Computed values

At the GFN1-xTB (tight binding) level, ordered Sn0.5Ge0.5C7 [P-4m2] (+1% (001) biaxial strain, out-of-plane dimension fixed) shows an elastic strain energy of 3.830 meV per atom and a half-trace of the in-plane stress tensor (compression negative) of 8.241 GPa.
According to PET-OMat-S (machine-learned potential), Cs3CuF5 [P4/mbm] (uniaxial strain ∥ [110]: +1.5%) has an elastic strain energy of 0.416 meV per atom and a tension-positive uniaxial stress of 0.373 GPa.
At the PET-OMAD-S (machine-learned potential) level, ZrAgZnC2 [I-4m2] (-1.6% biaxial strain in the (001) plane) shows an elastic strain energy of 5.499 meV per atom and a half-trace of the in-plane stress tensor (compression negative) of -3.055 GPa.
According to rigid-ion Morse (force field), ordered ZnSn0.5Ge0.5O3 [R3] (+3% (0001) biaxial strain, out-of-plane dimension fixed) has an elastic strain energy of 26.13 meV per atom and a half-trace of the in-plane stress tensor (compression negative) of 12.70 GPa.
According to PET-OMat-S (machine-learned potential), Rh2NiCu [Cm] (uniaxial strain ∥ [100]: -1.5%) has an elastic strain energy of 1.611 meV per atom and a tension-positive uniaxial stress of -2.685 GPa.
At the r²SCAN level, ilmenite sodium metaantimonate (under biaxial strain of -0.5% in the (0001) plane) shows an elastic strain energy of 0.700 meV per atom and a half-trace of the in-plane stress tensor (compression negative) of -1.591 GPa.
According to PET-OMat-S (machine-learned potential), alpha-Sr2VO4 [I4/mmm] (under biaxial strain of -1.5% in the (110) plane) has an elastic strain energy of 5.038 meV per atom and a half-trace of the in-plane stress tensor (compression negative) of -3.950 GPa.
According to MEAM (force field), Mn3Fe8Co [R32] (uniaxial strain ∥ [1-100]: -2.25%) has an elastic strain energy of 1.914 meV per atom and a tension-positive uniaxial stress of -2.826 GPa.
At the EAM (force field) level, AgAl3 [P4/mmm] (-3% (001) biaxial strain, out-of-plane dimension fixed) shows an elastic strain energy of 21.40 meV per atom and a half-trace of the in-plane stress tensor (compression negative) of -7.346 GPa.
According to PET-OMAD-S (machine-learned potential), MgCdHg3ZnTe6 [P1] (uniaxial strain ∥ [010]: +1.2%) has an elastic strain energy of 0.541 meV per atom and a tension-positive uniaxial stress of 0.441 GPa.
According to PET-OMat-S (machine-learned potential), TiTaMo [Imma] (strained +1.8% in shear between [100] and [001]) has an elastic strain energy of 0.931 meV per atom and a tangential stress of 0.998 GPa.
According to GGA-PBE, GaTaO4 [Cmc21] (+1% biaxial strain in the (010) plane) has an elastic strain energy of 1.216 meV per atom and a half-trace of the in-plane stress tensor (compression negative) of 1.685 GPa.
At the LDA level, In4AsN3 [P-43m] (+1.5% [001] uniaxial strain, lateral dimensions fixed) shows an elastic strain energy of 1.777 meV per atom and a tension-positive uniaxial stress of 2.133 GPa.
According to LDA, TiSiC2 [P3m1] (under biaxial strain of -1% in the (0001) plane) has an elastic strain energy of 2.899 meV per atom and a half-trace of the in-plane stress tensor (compression negative) of -4.132 GPa.
According to PET-MAD-S 1.6 (machine-learned potential), Tl4PbTe3 [I4/mcm] (under biaxial strain of +0.75% in the (001) plane) has an elastic strain energy of 0.612 meV per atom and a half-trace of the in-plane stress tensor (compression negative) of 0.385 GPa.
At the Stillinger-Weber (force field) level, CdZn3S4 [P3m1] (-1.2% uniaxial strain along [1-100]) shows an elastic strain energy of 0.849 meV per atom and a tension-positive uniaxial stress of -1.040 GPa.